{"formula": "amorphous In-Zn oxide (In:Zn = 2:1)", "case": "O atom (bonded to 1 In and 3 Zn; 3.87 Å from the defect) at interstitial H (charge -1; as a hydroxyl; nearest metals Zn at 2.5 Å, In at 2.5 Å, Zn at 2.5 Å, In at 2.9 Å and Zn at 3.1 Å)", "xc": "r2SCAN", "remark": "not checked against measurements; a learned potential made the glass; it may ionize in a larger cell; metals trap two of the electrons, and in HSE06 such forms are almost never as stable as charge +1; without the cell's charged background, about 0.2 eV higher per unit of positive charge; with the core hole its sign may differ", "O 1s BE shift (initial state only) vs. mean O BE of the defect-free film [eV]": -0.23, "ΔE_B(O 1s, initial state) with respect to the same site in the defect-free cell [eV]": 0.21}
{"formula": "ScAl", "sg": "Pm-3m", "case": "dissolved Y, rich limits set by the pure elements or spontaneous vacancies, ignoring other compounds", "xc": "r2SCAN", "remark": "this method missed its lab check; this route is in doubt", "Q (V_Sc mechanism, equilibrium, Sc-rich, from the most stable site) [eV]": 2.80, "equilibrium activation energy Q for diffusion via Al vacancies in the Sc-rich limit, measured from its lowest-energy site [eV]": 3.46, "equilibrium activation energy Q for diffusion via Sc vacancies in the Al-rich limit, measured from its lowest-energy site [eV]": 1.82, "Q (V_Al mechanism, equilibrium, Al-rich, from the most stable site) [eV]": 6.41}
{"formula": "sulfur diffusion along the coincidence-site-lattice interface between rhodium (111) and nitrogen-terminated TiN(111)", "case": "lattices matched 16:13 by surface cells, in-plane rotation 13.9°, TiN lattice strained to fit by -0.4% and -0.4%", "xc": "r2SCAN", "remark": "this method missed its lab check; an idealized interface", "E_segr vs the solute in its ground-state site in bulk Rh (<0 = bound) [eV]": -1.29}
{"formula": "TiSi2", "sg": "Cmcm", "case": "Ca migration by the vacancy mechanism, on Si's site, paired with a vacancy of Si, axes a < c < b", "xc": "RPBE on r2SCAN geometries", "remark": "not checked against measurements", "vacancy–solute binding energy, positive for attraction [eV]": 1.36}
{"formula": "C–N bond scission in CN* to give C* + N* on Ir(111) at a precoverage of 5.8 N nm⁻²", "case": "lateral cell area: 1.03 nm²", "xc": "harmonic transition-state theory on RPBE//rev-vdW-DF2", "remark": "the barrier may be too high, as the path starts above the reactants' lowest state", "base-10 logarithm of the forward reaction rate constant in s⁻¹ at 200 °C": -19.4, "base-10 logarithm of the forward reaction rate constant in s⁻¹ at 300 °C": -13.9, "base-10 logarithm of the forward reaction rate constant in s⁻¹ at 400 °C": -10.1, "log10(k_rev/s⁻¹) at 300 °C, per site at unit coverages": 0.4}
{"formula": "titanium aluminum nitride TiAlN2", "sg": "I4_1/amd", "case": "Ir substitutional on Al, ordered alloy", "xc": "r2SCAN", "Ir Bader charge [e]": 0.99, "local magnetic moment on Ir [μB]": 0, "V_rel [Å^3]": 4.1, "nearest Ir–N separation [Å]": 2.09}
{"formula": "amorphous Ni60Nb40 with one added La atom", "case": "starting positions at the largest voids, after relaxation, mean over sites", "xc": "r2SCAN", "remark": "a learned potential made the glass", "Bader partial charge of lanthanum at the transition state of the lowest-activation-energy hop [e]": 0.94, "Bader volume of La at the transition state of the easiest hop [Å^3]": 19.0, "local moment on the La atom at the top of the lowest migration barrier [μB]": 0, "d_min(La–X), X = any atom, at the lowest-energy-barrier saddle point [Å]": 2.47}
{"formula": "rutile SnO2", "sg": "P4_2/mnm", "case": "Ir substitutional on Sn, charge +2, spin 1/2, about D2h symmetry, nucleus: Sn with 6 O at 2.04 to 2.16 Å, 3.75 Å from the atom with the most spin, mean of 4 alike", "xc": "HSE06", "remark": "the isotropic part lacks core polarization", "A(¹¹⁹Sn) principal value (smallest in magnitude) [MHz]": 18.7, "¹¹⁹Sn hyperfine A-tensor eigenvalue with the second-largest absolute value [MHz]": 19.2, "principal ¹¹⁹Sn hyperfine coupling constant of largest magnitude [MHz]": 20.9}